DFT results

Within PET-OMat-S (machine-learned potential), Ge4 Mo1 Ni1 [R-3m] is found to have a Voigt–Reuss–Hill shear modulus of 31.58 GPa, a Hill Young's modulus EH of 86.75 GPa, an elastic constant C11 of 139.4 GPa, an elastic constant C12 of 107.3 GPa, an elastic constant C13 of 88.76 GPa and an elastic constant C33 of 182.6 GPa.

Within PET-OMat-S (machine-learned potential), ordered In0.75Ga0.25P [P-43m] is found to have a Vickers hardness (empirical model) of 5.081 GPa, a longitudinal wave speed cL in a polycrystal of 4.898 km/s, a S-wave velocity of the polycrystalline material of 2.743 km/s and a Debye temperature from elastic constants of 311.0 K.

Within PET-MAD-S 1.6 (machine-learned potential), Hf2Mo3C5 [R-3m] (+2% biaxial strain in the (0001) plane) is found to have a volume per atom of 11 Å3/atom.

Within GGA-PBEsol, Hf1 Nb3 Si4 [Pm] (+2.4% uniaxial deformation along [100], cell otherwise fixed) is found to have an average DOS within approximately ±0.2 eV of the Fermi level of 0.536 states/eV per atom.

N1 Nb1 [P6_3mc] was studied in GGA-PBE, where its average DOS within approximately ±0.2 eV of the Fermi level equals 0.301 states/eV per atom and its Fermi-surface average of vF equals 3.339 10⁵ m/s.

Within r²SCAN, SnWO5 [I4mm] (on the lattice of TiWO5) is found to have a calculated band gap Eg of 2.9 eV.

Cd2 O8 S1 Se1 [Amm2] (+0.8% equibiaxial strain in (001)) was studied in CHGNet 0.3.0+D3(BJ) (machine-learned potential), where its volume per atom equals 14 Å3/atom.

Within GGA-PBEsol, Rh2Ni3Al10 [P4/mmm] (+1.5% biaxial strain in the (001) plane) is found to have a lattice constant a of 4.232 angstrom, a lattice constant c of 13.36 angstrom, a density of 4.524 g/cm3, a mean nearest-neighbour distance of 2.492 angstrom, a minimum first-shell distance around Ni of 2.467 angstrom and a longest center-to-vertex distance in the Ni coordination polyhedron of 2.688 angstrom.

Within DFT-LDA, Se4 Sn1 Ti1 [P3m1] is found to have a volume per atom of 23 Å3/atom.

ordered Ta0.2Nb0.8C [C2/m] (ε_[010] = +3%, uniaxial) was studied in GGA-PBEsol, where its average DOS within approximately ±0.2 eV of the Fermi level equals 0.351 states/eV per atom, its strain-induced change in total energy equals 13.83 meV per atom and its uniaxial stress (tension positive) equals 13.55 GPa.

2H-MoTe2 [P6_3/mmc] was studied in DFT-LDA, where its me* equals 0.45 m_0.

Within GGA-PBEsol, hexagonal InGaO3 [P6_3/mmc] (-2% equibiaxial strain in (0001)) is found to have a lowest zone-center optical phonon frequency (negative if imaginary) of 80.27 cm-1, an average high-frequency dielectric constant of 4.442 and a static refractive index n(0) averaged over directions of 2.108.